DFT results

Crystal & Space group & Case & Functional & Volume per atom [Å^3/atom] \\
\hline
Cs2KHfOF5 & I4mm & - & DFT (PBEsol) & 20 \\
Mo6Al7 & R-3m & +1% uniaxial strain along [0001] & PET-OMAD-S (machine-learned potential) & 15 \\